Compound  Symmetry  System  Functional  Mean electron effective mass [m_e]
SnSiS4  I-4  -  PBE+D3(BJ)  0.44
triclinic InAl2Sc3N6  P1, #1  ordered P1 structure  r2SCAN  0.53